Computed values

At the r2SCAN+U+rVV10 level, monoclinic bismuth manganese iron oxide (Bi<sub>2</sub>MnFeO<sub>6</sub>) [Pc, No. 7] shows a calculated band gap of 1.0 eV. According to rev-vdW-DF2, RbGeCl3 [R3c] has a density of 2.98 g/cm³ and an energy above competing phases of 14 meV/atom. At the AFQMC on the volume (with the RPA's size correction and r2SCAN's curve) level, tetragonal Zn<sub>2</sub>TiGeN<sub>4</sub> [I-4, No. 82] shows a volume by AFQMC of 11.82 Å³ per atom and a bulk modulus by AFQMC of 164 GPa. According to r2SCAN+rVV10, trigonal bismuth tin iodide (Bi<sub>2</sub>Sn<sub>3</sub>I<sub>6</sub>) [P-3m1, No. 164] has an energy of formation of -0.4 eV per atom. According to r2SCAN+U+rVV10, AgMnF4 [C2/m] has a volume of 14 Å³ per atom. At the DFT (r2SCAN) level, monoclinic lithium vanadium oxide (Li<sub>3</sub>V<sub>2</sub>O<sub>5</sub>) [C2/m, No. 12] shows a largest atomic moment of 1.30 μB, a magnetisation of 0.00 T and a lead of parallel spins over the best other order of -28 meV per magnetic atom. According to hybrid DFT (HSE06), orthorhombic PmSI [Pmmn, No. 59] (remark: 4f levels left out) has a calculated band gap of 3.4 eV. According to r2SCAN+rVV10, AuMo2S4Br [Pmc21] has an energy of formation of -0.7 eV per atom. At the r2SCAN+rVV10 level, monoclinic nickel manganese selenide (Ni<sub>2</sub>MnSe<sub>4</sub>) [C2/m, No. 12] shows a density of 6.49 g/cm³, an energy above competing phases of 53 meV/atom, a cohesive energy of 3.92 eV/atom and a states at Fermi level of 0.49 per eV per atom. According to DFT (r2SCAN), K2MgPb [P4/nmm] has a net moment of 0.0 μB per atom. According to DFT (r2SCAN), orthorhombic Sc-Au-Ga compound Sc<sub>3</sub>Au<sub>4</sub>Ga<sub>2</sub> [Amm2, No. 38] has a bulk modulus of 114 GPa. At the TASK level, triclinic Ag<sub>6</sub>Al<sub>2</sub>Ge<sub>2</sub>O<sub>9</sub> [P1, No. 1] shows a calculated band gap of 1.4 eV.